{"formula": "CrHf2Mn", "sg": "Fm-3m", "case": "-1% uniaxial strain parallel to [111]", "xc": "r2SCAN+SOC", "D(E) averaged from about 0.2 eV below to about 0.2 eV above E_F [states/eV per atom]": 0.650, "largest single-site spin moment (m_max) [μB]": 2.685, "magnitude of the largest atomic orbital magnetic moment [μB]": 0.091}
{"formula": "TaPt", "sg": "Pmma", "xc": "LDA (VWN)", "D(E) averaged from about 0.2 eV below to about 0.2 eV above E_F [states/eV per atom]": 0.804, "average Fermi velocity [10⁵ m/s]": 3.987}
{"formula": "AgHfTi", "sg": "P4/mmm", "xc": "WC", "D(E) averaged from about 0.2 eV below to about 0.2 eV above E_F [states/eV per atom]": 0.520}
{"formula": "B11 AuTi", "case": "+0.8% uniaxial strain parallel to [001]", "xc": "DFT-HSE06", "D(E) averaged from about 0.2 eV below to about 0.2 eV above E_F [states/eV per atom]": 0.383, "average Fermi velocity [10⁵ m/s]": 5.891}